Within r2SCAN+D3(BJ), Sr2Ca2SiGeO8 [C2] is found to have a mixing energy relative to Sr4SiGeO8 and Ca4SiGeO8 in the F222 structure of -2.582 meV atom⁻¹.